Calculated properties

Calculations on a single Si vacancy in the near-interface region of Si<sub>4</sub>O<sub>5</sub>N<sub>2</sub> on (001)-oriented Si (d = 8.9 Å into Si from interface 2, 4 bonded Si neighbours) with HISS (remark: one site in one model; a nearby site is lower; a lower state of another sort isn't counted; the defect moves or rebonds away from this site; the same calculation in HSE06 missed its lab check) yield a transition level above valence band of Si (-1/-2) of 1.36 eV.
Calculations on orthorhombic Pca2_1 ZrO<sub>2</sub> with La and Ge on 12.5% and 6.25% of the cation sites and compensating V_O on 3.12% of the O sites (stress-free, single Zr<sub>26</sub>La<sub>4</sub>Ge<sub>2</sub>O<sub>62</sub> special quasirandom structure, collective polarization reversal through the Pbcm intermediate with oxygen crossing the cation planes) with r2SCAN+rVV10 (remark: the polar phase is strongly distorted; a more distorted form of the stress-free polar phase is lower; includes an atom's hop to another site) yield a volume per cation site (at the transition state) of 34.61 Å³ and a calculated band gap (at the transition state) of 3.6 eV.
With transition-state theory on r2SCAN+rVV10, we obtain for the reaction Si-O + H2O → Si-OH + H-O of one molecule with one Si-O bond in CaMgSi<sub>2</sub>O<sub>6</sub> in the amorphous state (attack on Si with 4 O ligands, at one bond of length 1.61 Å selected for a low TS, leaving O attached to 1 Si and 3 Ca at 94°, 105° and 136° relative to the bond) (remark: not checked against measurements; a learned potential made the glass; other bonds change too; may be several orders of magnitude too high; the search is unsure in glasses with a metal; the highest of 2 saddles; includes the molecule's move from another atom, where it may react more easily; the attacked bond doesn't fully break; no tunnelling or back reaction) a log10 of the rate constant in s⁻¹ (once the molecule is beside the bond, 25 °C) of -4.2.
Calculations on a free pair of neutral beryllium and chromium atoms (zero of energy at infinitely separated atoms, lowest electronic state obtained) with scalar-relativistic ωB97M-V (remark: not checked against measurements) yield an interaction energy (1.3 Å apart) of 6.560 eV, an interaction energy (1.4 Å apart) of 4.800 eV, an interaction energy (1.5 Å apart) of 3.470 eV, an interaction energy (1.6 Å apart) of 2.524 eV, an interaction energy (1.8 Å apart) of 0.792 eV and an interaction energy (2 Å apart) of -0.068 eV.
Calculations on a free-standing (101) film of 5 cation layers cut from tetragonal (P42/nmc) ZrO2 (indexed on a 3.6 × 3.6 × 5.2 Å cell, with 2 H2O taken up on each face per 45 Å² cell) with r2SCAN+rVV10 (remark: not checked against measurements) yield a mean bond length in cation layer 1 (counted from the surface, mean of both faces) of 2.130 Å, a mean bond length in cation layer 2 (counted from the surface, mean of both faces) of 2.144 Å and a mean bond length in cation layer 3 (counted from the surface, mean of both faces) of 2.148 Å.
Calculations on a Cl atom (bonded to Si; one of 2 alike) of intact adsorbed SiCl4 on NH<sub>2</sub>/NH-terminated β-Si<sub>3</sub>N<sub>4</sub>(0001) with 6.0 NH<sub>2</sub> nm⁻² and 6.0 NH nm⁻² (adsorption density 0.67 nm⁻²) with PBEsol ΔSCF on r2SCAN+rVV10 geometries (remark: its lab check passed, but had no case like this) yield a core-level Cl 2p3/2 binding energy (from the vacuum level of the adsorbate-free surface, calibrated to one measured line) of 203.59 eV.
Calculations on the gas-phase dissociation WF5(OH) → WF4(OH) + F with PBE0-D3(BJ)//ωB97X-D3(BJ) (remark: not checked against measurements) yield a bond dissociation energy at 0 K of 4.71 eV.
Calculations on a free-standing (100) film of 6 cation layers cut from polar orthorhombic (Pca21) Hf0.5Zr0.5O2 (polar axis c, Hf and Zr in alternate planes, bare) with HSE06 on r2SCAN+rVV10 geometries (remark: not checked against measurements; the k-mesh can miss a band edge) yield an ionisation energy (polarization's positive face) of 8.11 eV, an ionisation energy (polarization's negative face) of 8.31 eV, an electron affinity (polarization's positive face) of 3.10 eV, an electron affinity (polarization's negative face) of 3.30 eV and a calculated band gap (counting any surface states) of 5.0 eV.
With r2SCAN on PBEsol geometries, we obtain for substitutional Ag on the Al site at the 1/2⟨110⟩ edge dislocation in cubic Al (Fm-3m, no. 225) (b = 1/2⟨110⟩, ξ ∥ ⟨112⟩, (111) glide plane, defect repeated periodically every 9.8 Å along the line) (remark: this method missed its lab check; may be wrong, to judge by measurements) a binding energy to the dislocation (positive if they attract) of 0.04 eV.
Calculations on the reaction Ru(EtCp)2(g) + Al(CH3)3(g) → RuAl(s) + 17/7 cyclo[C(CHCH3)CHCHCHCH](g) + 53/14 H2(g) with CCSD(T) with measured sublimation enthalpies and rev-vdW-DF2's formation energy of the solid yield a reaction enthalpy at 298 K of 2.94 eV.
With r2SCAN on r2SCAN+rVV10 geometries, we obtain for a surface Cl atom (bonded to Si; 0.2 Å below the adsorbate-free surface's top heavy atom) beside reacted Zr(NMe2)4 (split into C6H18ClN3Zr (with Cl from the slab, with no bond to the surface) and C2H6N (on Si)) on Si(100)-(2×1), with one Cl on each dimer atom (coverage 0.85 per nm²) (remark: other products may be lower) a Bader charge of Cl (ground state) of -0.74 e and a Bader charge of Cl (with the core hole, counting its charge) of -0.04 e.
With B3LYP-D4/C-PCM with 12 explicit outer waters, we obtain for the [Pb(OH)<sub>2</sub>(H<sub>2</sub>O)<sub>2</sub>] species in an aqueous medium (disphenoidal geometry, multiplicity 1) a mean bond length from Pb to hydroxide of 2.291 Å, a mean bond length from Pb to water of 2.683 Å, a mean number of hydrogen bonds donated to the outer waters of 5.5 and a mean number of hydrogen bonds accepted from the outer waters of 5.5.
Calculations on the reaction Co(CO)2(NO)* → Co(CO)2* + NO* on Al/Co-terminated CoAl(110) with r2SCAN+rVV10//rev-vdW-DF2 (remark: this method puts whole depositions too far uphill; the energy of spin polarization is rev-vdW-DF2's; the slab's lower magnetic state isn't used) yield a reaction energy (each species adsorbed separately) of -0.13 eV.
With ωB97M-V with measured sublimation enthalpies and rev-vdW-DF2's formation energy of the solid, we obtain for the reaction Rh(C2H4)2Cp(g) + 2 Al(CH3)3(g) → RhAl(s) + AlCp(g) + 3/2 CH2CHCCH(g) + 2 C2H4(g) + 6 H2(g) (remark: this method missed its lab check) a reaction enthalpy at 298 K of 4.44 eV.
Calculations on Si segregant at the Σ11 (113)[1-10] STGB in fcc Rh (areal solute density 1/0.84 nm⁻²) with r²SCAN (remark: only its sign was checked against measurements) yield a Rice-Wang change in the work of separation per solute atom (negative if embrittling) (solute left where the cleavage finds it) of -0.54 eV and a change in the work of separation per area (solute left where the cleavage finds it) of -0.10 J/m².
With scalar-relativistic ωB97M-V, we obtain for a free pair of neutral selenium and lanthanum atoms (zero of energy at infinitely separated atoms, lowest electronic state obtained) (remark: not checked against measurements) an interaction energy (2.2 Å apart) of -4.063 eV.